orthorhombic CuPdSbS3 (P212121) by r2SCAN meta-GGA => volumetric mass density 5.35 g/cm^3, formation energy with respect to competing phases -26 meV atom⁻¹, atomization energy per atom 3.64 eV atom⁻¹
rhombohedral Sr3(AsO4)2 (strontium arsenate) (R-3m) by r2SCAN+rVV10 => volumetric mass density 5.04 g/cm^3, formation energy with respect to competing phases -174 meV atom⁻¹, atomization energy per atom 5.26 eV atom⁻¹
Ta3AlC2 (P63/mmc) by r2SCAN meta-GGA => volumetric mass density 12.45 g/cm^3, formation energy with respect to competing phases -15 meV atom⁻¹, atomization energy per atom 7.77 eV atom⁻¹, density of states at the Fermi energy 0.071 per eV per atom; vs experiment: density = 12.2 g/cm³ (theoretical density from lattice parameters)
tetragonal CsYTe4 (P4/nbm) by r2SCAN+rVV10 => volumetric mass density 5.48 g/cm^3, formation energy with respect to competing phases -11 meV atom⁻¹, atomization energy per atom 3.64 eV atom⁻¹
cubic Ag3(SO4)F (P-43m) by rev-vdW-DF2 => volumetric mass density 5.77 g/cm^3, formation energy with respect to competing phases 11 meV atom⁻¹
hexagonal Ba2RhCu (P63/mmc) by r2SCAN+rVV10 => volumetric mass density 5.31 g/cm^3, formation energy with respect to competing phases -28 meV atom⁻¹, atomization energy per atom 3.76 eV atom⁻¹, density of states at the Fermi energy 0.31 per eV per atom
Sr2GeO4 (P21/c) by r2SCAN+rVV10 => volumetric mass density 5.03 g/cm^3, formation energy with respect to competing phases -54 meV atom⁻¹, atomization energy per atom 5.57 eV atom⁻¹
trigonal Sr3Ga3Ge2TaO14 (P321) by r2SCAN meta-GGA => volumetric mass density 5.42 g/cm^3, formation energy with respect to competing phases -19 meV atom⁻¹, atomization energy per atom 5.58 eV atom⁻¹
Nd2Y (R-3m) by r2SCAN meta-GGA => volumetric mass density 5.90 g/cm^3, formation energy with respect to competing phases 16 meV atom⁻¹, density of states at the Fermi energy 1.10 per eV per atom
tetragonal MnAl3 (I4/mmm) by r2SCAN meta-GGA => volumetric mass density 3.94 g/cm^3, formation energy with respect to competing phases 2 meV atom⁻¹, atomization energy per atom 3.73 eV atom⁻¹, density of states at the Fermi energy 0.39 per eV per atom; vs experiment: MnAl3 (phase not stated): density = 3.896 g/cm³ (X-ray)
YCr(BO3)2 (R-3) by r2SCAN meta-GGA => volumetric mass density 4.22 g/cm^3, formation energy with respect to competing phases 14 meV atom⁻¹, atomization energy per atom 6.64 eV atom⁻¹
orthorhombic Te2SO7 (Pmn21) by r2SCAN+rVV10 => volumetric mass density 4.65 g/cm^3, formation energy with respect to competing phases -45 meV atom⁻¹, atomization energy per atom 4.07 eV atom⁻¹; vs experiment: density = 4.61 g/cm³ (calculated from X-ray cell)
orthorhombic lutetium molybdate by r2SCAN meta-GGA => volumetric mass density 4.06 g/cm^3, formation energy with respect to competing phases -17 meV atom⁻¹, atomization energy per atom 6.21 eV atom⁻¹
trigonal Nb3SBr4Cl3 (P3m1) by r2SCAN+rVV10 => volumetric mass density 4.64 g/cm^3, formation energy with respect to competing phases -7 meV atom⁻¹, atomization energy per atom 4.43 eV atom⁻¹
monoclinic Ti8C3N4 (C2/m) by r2SCAN+rVV10 => volumetric mass density 5.10 g/cm^3, formation energy with respect to competing phases 25 meV atom⁻¹, atomization energy per atom 7.00 eV atom⁻¹, density of states at the Fermi energy 0.26 per eV per atom
rhombohedral Y2TeI2 (R-3m) by r2SCAN+rVV10 => volumetric mass density 5.46 g/cm^3, formation energy with respect to competing phases 12 meV atom⁻¹, atomization energy per atom 4.34 eV atom⁻¹, density of states at the Fermi energy 0.45 per eV per atom
In3Se2S2 (C2/m) by DFT (PBEsol) => volumetric mass density 5.76 g/cm^3, formation energy with respect to competing phases 13 meV atom⁻¹, density of states at the Fermi energy 0.18 per eV per atom
hexagonal Zr2TiN (P63/mmc) by r2SCAN meta-GGA => volumetric mass density 6.03 g/cm^3, formation energy with respect to competing phases 156 meV atom⁻¹, atomization energy per atom 6.13 eV atom⁻¹, density of states at the Fermi energy 0.66 per eV per atom
orthorhombic LiMnFeO4 (Imma) by r2SCAN meta-GGA => volumetric mass density 4.31 g/cm^3, formation energy with respect to competing phases 36 meV atom⁻¹, atomization energy per atom 4.95 eV atom⁻¹
monoclinic LiBeB (P21/m) by r2SCAN+rVV10 => volumetric mass density 1.41 g/cm^3, formation energy with respect to competing phases 29 meV atom⁻¹, atomization energy per atom 4.06 eV atom⁻¹, density of states at the Fermi energy 0.10 per eV per atom
monoclinic ordered MoSe0.5S1.5 (P21/m) by r2SCAN+rVV10 => volumetric mass density 5.41 g/cm^3, formation energy with respect to competing phases 3 meV atom⁻¹, atomization energy per atom 4.92 eV atom⁻¹
tetragonal PrAgSb2 (P4/nmm) by r2SCAN meta-GGA => volumetric mass density 7.79 g/cm^3, density of states at the Fermi energy 0.18 per eV per atom
Na3MgTl4 (I4/mmm) by r2SCAN meta-GGA => volumetric mass density 7.24 g/cm^3, formation energy with respect to competing phases 18 meV atom⁻¹, atomization energy per atom 1.79 eV atom⁻¹, density of states at the Fermi energy 0.49 per eV per atom
Mg3Pd4Au (Pmmm) by r2SCAN meta-GGA => volumetric mass density 9.16 g/cm^3, formation energy with respect to competing phases 1 meV atom⁻¹, atomization energy per atom 3.76 eV atom⁻¹, density of states at the Fermi energy 0.21 per eV per atom